{"formula": "Cs2HgI4 (cesium tetraiodomercurate)", "sg": "P21/m", "xc": "r²SCAN", "ion-clamped dielectric constant": 3.58}
{"formula": "Li2TeO4 (lithium tellurate)", "sg": "P4122", "xc": "r2SCANh", "ion-clamped dielectric constant": 3.04, "lowest zone-centre optical mode frequency [1/cm]": 98, "highest phonon frequency at Γ with the non-analytical term correction [1/cm]": 840}